Within optPBE-vdW, WMo2S3Te3 (Cm) is found to have a hole mass (harmonic mean over directions) of 0.975 m_e.
Within PET-OMat-S (machine-learned potential), germanium substituting for aluminum in LuAlO3 (Imma) (substitution level 1/8) is found to have a substitution energy of 4.97 eV.
The (10-10) surface of TiCoAl (P-62m) (19.9 Å film) was studied in PET-OMat-S (machine-learned potential), where its surface energy equals 1.90 J/m2.
Mn substituting for Ta in TaZn3 (P4/mmm) (1 in 8) was studied in GGA-PBEsol, where its substitution energy equals 0.54 eV.
Within r²SCAN, HfZrTaWSi2 (Pmn21) is found to have a density of 11.15 g/cm³, a mean distance to the nearest neighbour of 2.617 Å, a lattice constant a of 3.553 Å, a lattice constant b of 6.955 Å, a lattice constant c of 8.323 Å and a mean distance from Hf to its 4 nearest neighbours of 2.762 Å.
Within GGA-PBEsol, C substituting for N (next to 4 B) in AlBN2 (C222) (under +3% of biaxial strain in the (110) plane ({100} on the underlying cubic axes), 1 in 16) is found to have a net spin moment of the cell of 0.998 μB and a largest spin moment on one atom of 0.204 μB.
A neutral silver monovacancy in La3Pt7Ag2 (C2/m) (36 atoms per supercell) was studied in optPBE-vdW, where its density of states within about 0.4 eV of the Fermi level equals 0.543 states/eV per atom.
A (101) film of CrAl4 (t_film ≈ 12 Å, surface ∥ parent {215}_tet, Au replacing the outermost Al) was studied in vdW-DF-cx, where its magnetic moment equals 0.34 μB/atom.